Within HSE06 trap levels in a Markov noise model with charge-sheet steps, a 3-fold coordinated fluorine atom in a 4.6 nm HfO2 dielectric (1.6 nm SiO2 underlayer, +0.4 V dipole) is found to have a log10 of the telegraph noise in µV of 2.51.